Simulation summary

cadmoselite (cadmium selenide), (10-10) slab, 3.7 Å thick film; PBEsol; average nearest-neighbor distance ⟨dNN⟩: 2.568 Å; film thickness measured between the outermost atomic centers: 1.907 Å; smallest interatomic separation: 2.568 Å